First-principles data

According to DFT-HSE06, ZrV$_2$N in P4/nmm has a density of states N(E) averaged over approximately E$_F$ ± 0.2 eV of 0.606 states/eV per atom.